DFT results

CoPt4 (110) (space group I4/m, No. 87), 8.6 Å slab by PBEsol -> specific surface energy 2.54 J m-2
Ti2CoZn (space group P4/mmm, No. 123) by r2SCAN -> density of states within about 0.2 eV of the Fermi energy 0.872 states/eV per atom, mean magnitude of the group velocity on the Fermi surface 2.663 10⁵ m/s
ZrTi4Co (space group P4/mmm), (110) surface, 8.4 Å film by PBEsol -> work function 3.94 eV
NbS2H, P incorporated on the S sublattice (P_S) in a sheet, site fraction 1/18 by PBEsol -> net spin magnetic moment per cell 1 Bohr magnetons, maximum local spin moment 0.203 Bohr magnetons
CaZn2Si2 (space group I4/mmm), (100) surface, 6.3 Å film by r2SCAN+D3(BJ)-ATM -> specific surface energy 1.15 J m-2
LaAg4Zn8 (space group C2/m, No. 12), neutral Zn self-interstitial (Zn_i), 26-atom supercell by PBEsol -> largest host-atom relaxation distance 2.685 angstrom
Ti2W (space group P-3m1, No. 164), Ta incorporated on the Ti sublattice (Ta_Ti), site fraction 1/36 by TM -> density of states within about 0.4 eV of the Fermi energy 1.387 states/eV per atom
InGa4AsSb4 (11-20) (space group R3m, No. 160), 4.3 Å slab by LDA -> ionization potential (IP) 5.03 eV
CoPt2Ni3 (space group P-3m1), (10-10) surface, 9.1 Å film by LDA -> density of states within about 0.2 eV of the Fermi energy 1.524 states/eV per atom, spin polarisation near the Fermi level -68.71 %, maximum local spin moment 1.979 Bohr magnetons
MgHf4N5, film with its surfaces parallel to the (001) planes, ≈9-Å-thick layer, film plane {100} in the underlying cubic frame by HSE06 (remark: doubtful: this k-mesh is coarse for a metal) -> work function 1.53 eV
YbPb (110) (space group P4/mmm, No. 123), 12.5 Å slab by LDA -> work function 3.59 eV
Sr2AlNbO6 (space group Fm-3m, No. 225), Na incorporated on the Nb sublattice (Na_Nb), site fraction 1/4 by r2SCAN+rVV10 -> net spin magnetic moment per cell 3.96 Bohr magnetons, maximum local spin moment 0.382 Bohr magnetons